Calculated properties

Task: estimate the transition-state theory on optB88-vdW//r2SCAN+rVV10 result for the reaction Ru(acac)3 → C15H20O6Ru* + H* (by C-H scission; Ru(acac)3 = tris(acetylacetonato)ruthenium) on bare C54-TiSi2(001) slab (1.57 nm² periodic slab, gas held at 10 Pa) (remark: r2SCAN+rVV10 missed its lab check on sticking probabilities; crowded by its periodic images; other bonds change too; the slab has a lower form).
Answer: log10 of the reverse rate constant in s⁻¹ (250 °C) 11.9 and log10 of the reaction probability per collision (250 °C) 0.0